Relaxed structures from a DFT study of a free-standing (110) film of 7 cation layers cut from tetragonal (P42/nmc) ZrO2; indexed on a 3.6 × 3.6 × 5.2 Å cell, bare

They can include metastable forms, forms that only their symmetry keeps from distorting, and reference structures, such as a clean host or a free molecule. Many lattices were held, and may come from another functional. Learned potentials proposed many of the starting structures, and made any amorphous part.

A film (28 O and 14 Zr atoms), relaxed in r2SCAN+rVV10:
42
Lattice="5.0837 0 0 0 5.2038 0 0 0 31.5" pbc="T T F"
O 1.453 3.96 7.016
O 3.976 1.33 7.093
Zr 0.218 2.678 7.938
Zr 2.721 0.051 8.027
O 1.368 1.325 8.944
O 3.975 3.869 8.891
O 1.407 3.889 9.579
O 3.826 1.168 9.692
Zr 0.026 5.027 10.558
Zr 2.511 2.447 10.669
O 1.239 1.053 11.69
O 3.721 3.994 11.67
O 1.224 3.633 12.056
O 3.668 1.444 12.192
Zr 5.047 2.529 13.21
Zr 2.493 5.107 13.168
O 1.211 1.422 14.395
O 3.711 3.548 14.388
O 1.201 4.087 14.502
O 3.693 0.865 14.6
Zr 2.483 2.474 15.698
Zr 5.025 5.077 15.803
O 1.152 3.468 16.902
O 3.743 1.486 16.999
O 1.169 0.947 17.112
O 3.753 4.025 17.106
Zr 5.032 2.508 18.333
Zr 2.504 5.132 18.29
O 1.123 4.051 19.309
O 3.761 1.035 19.445
O 1.175 1.397 19.831
O 3.778 3.659 19.81
Zr 5.049 5.054 20.831
Zr 2.564 2.431 20.942
O 1.282 3.777 21.808
O 3.946 1.295 21.922
O 1.43 1.275 22.609
O 3.907 3.935 22.556
Zr 0.176 2.66 23.473
Zr 2.756 0.083 23.562
O 1.431 3.939 24.407
O 3.992 1.365 24.484

A film (28 O and 14 Zr atoms), relaxed in r2SCAN+rVV10:
42
Lattice="5.0837 0 0 0 5.2038 0 0 0 31.4" pbc="T T F"
O 3.854 1.273 7.031
O 1.302 3.901 7.02
Zr 0.049 2.597 7.94
Zr 2.586 5.195 7.983
O 1.301 1.31 8.906
O 3.831 3.834 8.902
O 3.806 1.213 9.59
O 1.302 3.901 9.573
Zr 0.013 5.151 10.537
Zr 2.549 2.553 10.605
O 1.317 1.099 11.64
O 3.769 4.035 11.641
O 3.779 1.465 12.075
O 1.3 3.676 12.058
Zr 2.543 5.171 13.121
Zr 0.002 2.575 13.167
O 1.29 1.503 14.346
O 3.786 3.633 14.346
O 3.785 0.963 14.508
O 1.285 4.171 14.494
Zr 2.54 2.567 15.655
Zr 5.083 5.17 15.75
O 3.827 1.57 16.913
O 1.244 3.566 16.899
O 1.244 1.033 17.055
O 3.83 4.107 17.056
Zr 2.543 5.178 18.234
Zr 5.082 2.573 18.285
O 3.835 1.078 19.348
O 1.233 4.076 19.329
O 1.221 1.442 19.761
O 3.856 3.706 19.76
Zr 0.003 5.164 20.799
Zr 2.552 2.557 20.862
O 3.853 1.322 21.829
O 1.263 3.822 21.812
O 1.29 1.236 22.498
O 3.842 3.928 22.494
Zr 0.034 2.592 23.412
Zr 2.58 5.197 23.466
O 3.838 1.303 24.38
O 1.306 3.874 24.37

A film (28 O and 14 Zr atoms), relaxed in r2SCAN+rVV10:
42
Lattice="5.0837 0 0 0 5.2038 0 0 0 32" pbc="T T F"
O 0.055 3.727 6.982
O 2.819 1.071 7.28
Zr 1.278 5.008 7.894
Zr 3.989 2.46 8.121
O 2.518 3.718 8.681
O 0.466 1.34 9.045
O 0.12 4 9.581
O 3.201 1.646 10.041
Zr 1.58 2.843 10.503
Zr 4.403 0.246 10.856
O 2.805 4.236 11.307
O 0.883 1.336 11.818
O 0.443 3.885 12.186
O 3.615 0.992 12.742
Zr 1.97 5.004 13.15
Zr 4.828 2.409 13.538
O 3.187 3.589 13.94
O 1.296 1.302 14.513
O 0.835 3.961 14.825
O 4.031 1.672 15.414
Zr 2.38 2.848 15.804
Zr 0.16 0.246 16.196
O 3.593 4.274 16.586
O 1.705 1.358 17.175
O 1.244 3.903 17.486
O 4.437 0.987 18.06
Zr 2.796 5.011 18.462
Zr 0.569 2.402 18.851
O 4.008 3.593 19.258
O 2.097 1.282 19.814
O 1.657 3.937 20.182
O 4.819 1.635 20.693
Zr 3.22 2.847 21.145
Zr 0.96 0.24 21.497
O 4.421 4.249 21.958
O 2.421 1.397 22.42
O 2.074 3.941 22.954
O 0.022 1.115 23.32
Zr 3.635 5.061 23.879
Zr 1.264 2.404 24.106
O 4.805 3.671 24.717
O 2.486 1.124 25.018
